Simulation summary

Q: What does r2SCAN meta-GGA give for Ag2SiP2 in I-42d?
A: The ratio of bulk to shear moduli (K/G) is 2.30, the longitudinal sound velocity is 5.19 km s⁻¹, the speed of sound (transverse waves) is 2.72 km s⁻¹, the average acoustic velocity is 3.05 km s⁻¹, the Θ_D is 344 K and the minimal lattice thermal conductivity (k_min) is 0.85 W/mK.